DFT results

## Y3AgIn2 (P-3m1)
DFT (r2SCAN) results
electrons per atom (filled shells, Y 4d): 2.0
band centre from the Fermi level (filled shells, Y 4d): -1.95 eV
electrons per atom (filled shells, Ag 4d): 9.8
band centre from the Fermi level (filled shells, Ag 4d): -5.00 eV
electrons per atom (filled shells, In 5s): 1.2
band centre from the Fermi level (filled shells, In 5s): -5.87 eV

## Zr3Ni4Bi4 (I-42m)
r2SCAN shifted to the HSE06 gap results
theoretical onset above band gap: 0.70 eV
onset of direct absorption at 10 per μm: 1.57 eV
direct absorption at 589 nm: 62 per μm
efficiency of an ideal solar cell 0.5 μm thick by direct absorption: 11.6 %

## Ba2Pd6AuSi (C2/m)
DFT (r2SCAN) results
absorption of a small sphere in water (400 to 700 nm): 17 μm²/μm³
absorption of a small sphere in water (700 to 1350 nm): 5.6 μm²/μm³

## K3Mn2SnCl9 (P-3m1)
r2SCAN+U+rVV10 results
mean Bader basin volume (K): 24.1 Å³
mean Bader basin volume (Mn): 10.9 Å³
mean Bader basin volume (Sn): 20.7 Å³
mean Bader basin volume (Cl): 32.8 Å³

## Ti3Rh2Pd3 (P-62m)
DFT (r2SCAN) results
resistivity times mean free path along worst axis: 21.2 ×10⁻¹⁶ Ω m²

## C14H16B2FeO4 (C2/m)
r2SCAN+rVV10 results
energy above hull: 244 meV/atom
cohesive energy: 5.04 eV/atom
density: 1.70 g/cm³

## PuZnPO (R-3m)
DFT (r2SCAN) results
nearest neighbours (Pu–O): 2.33 Å
nearest neighbours (Zn–P): 2.39 Å

## RbNiAsF6 (P3)
r2SCAN+U results
other spins edge below the valence band top: 0.11 eV
other spins edge above the conduction band bottom: 0.79 eV